Sc5SiSeS3 (Cm, monoclinic) by MS1 (remark: doubtful: it includes the strain energy of another functional's geometry) => ΔEf -1.66 eV/atom